DFT results

At the HSE06 level, a Cr(Sn) center in rutile tin(IV) oxide (space group P4₂/mnm) (spin magnetic moments of 2 and 1 μB in charge states +2 and +1, respectively) (remark: the spin is unsure; from an extrapolated curve; such values missed their lab check) shows a relaxation energy (charge +2, from the geometry of charge +1) of 1.15 eV and a Huang Rhys factor (charge +2, from the geometry of charge +1) of 38. At the HSE06 level, vanadium (V, which isn't a vacancy) on Zr's site in monoclinic ZrO2 (space group P21/c) (net spin 1 μB at charge +2 and 0 μB at charge +1) (remark: the same atoms are lower as another defect; from an extrapolated curve; such values missed their lab check) shows a relaxation energy (charge +2, from the geometry of charge +1) of 1.04 eV and a Huang Rhys factor (charge +2, from the geometry of charge +1) of 26. At the r2SCAN level, a Sb(N) center in wurtzite aluminium nitride (net magnetization 0 μB (q = +4), 1 μB (q = +3), metastable geometry for q = +3) (remark: one charge is never the lowest (negative U); the spin is unsure; a lower electronic state was found; an unsure charge correction; one charge would lose its carrier to a band; such values missed their lab check) shows a relaxation energy (charge +4, from the geometry of charge +3) of 0.69 eV, a Huang Rhys factor (charge +4, from the geometry of charge +3) of 30, an effective phonon energy (charge +4, along the +4/+3 configuration coordinate) of 17 meV, a relaxation energy (charge +3, from the geometry of charge +4) of 1.32 eV, a Huang Rhys factor (charge +3, from the geometry of charge +4) of 57 and an effective phonon energy (charge +3, along the +4/+3 configuration coordinate) of 20 meV. According to HSE06, a Zr(Si)-Al(Si) pair in α-quartz silicon(IV) oxide (spin magnetic moments of 1 and 0 μB in charge states 0 and -1, respectively) (remark: the pair isn't bound at some charges; such values missed their lab check) has a relaxation energy (charge 0, from the geometry of charge -1) of 1.04 eV, a Huang Rhys factor (charge 0, from the geometry of charge -1) of 29, an effective phonon energy (charge 0, along the 0/-1 configuration coordinate) of 27 meV, a relaxation energy (charge -1, from the geometry of charge 0) of 1.55 eV, a Huang Rhys factor (charge -1, from the geometry of charge 0) of 41 and an effective phonon energy (charge -1, along the 0/-1 configuration coordinate) of 32 meV. According to HISS, a Sc(Ga)-F(N) pair in wurtzite gallium mononitride (spin magnetic moments of 1 and 0 μB in charge states +1 and 0, respectively) (remark: one charge is never the lowest (negative U); it has rearranged away from the named sites; such values missed their lab check) has a relaxation energy (charge +1, from the geometry of charge 0) of 1.15 eV, a Huang Rhys factor (charge +1, from the geometry of charge 0) of 38, an effective phonon energy (charge +1, along the +1/0 configuration coordinate) of 28 meV, a relaxation energy (charge 0, from the geometry of charge +1) of 1.06 eV, a Huang Rhys factor (charge 0, from the geometry of charge +1) of 33 and an effective phonon energy (charge 0, along the +1/0 configuration coordinate) of 29 meV. According to DD-r2SCAN, a Ptᵢ center in α-aluminum(III) oxide (space group R3̄c) (spin magnetic moments of 1 and 0 μB in charge states +1 and 0, respectively) (remark: such values missed their lab check) has a relaxation energy (charge +1, from the geometry of charge 0) of 2.06 eV and a relaxation energy (charge 0, from the geometry of charge +1) of 2.15 eV. At the HISS level, a Si(Hf)-C(O) pair in monoclinic hafnium(IV) oxide (at the O site with 4 Hf neighbors (average distance 2.20 Å), spin moment 0 μB in the 0 charge state and 1 μB in the -1 charge state) (remark: it has rearranged away from the named sites; one charge is never the lowest (negative U); a lower electronic state was found; such values missed their lab check) shows a relaxation energy (charge 0, from the geometry of charge -1) of 2.15 eV. According to DD-r2SCAN, Ge on C's site next to Mg on C's site in C (space group Fd-3m) (net spin 1 μB at charge -1 and 0 μB at charge -2) (remark: it has rearranged away from the named sites; the pair isn't bound at some charges; such values missed their lab check) has a relaxation energy (charge -1, from the geometry of charge -2) of 0.38 eV, a Huang Rhys factor (charge -1, from the geometry of charge -2) of 6.0, an effective phonon energy (charge -1, along the -1/-2 configuration coordinate) of 63 meV, a relaxation energy (charge -2, from the geometry of charge -1) of 0.44 eV, a Huang Rhys factor (charge -2, from the geometry of charge -1) of 6.5 and an effective phonon energy (charge -2, along the -1/-2 configuration coordinate) of 67 meV.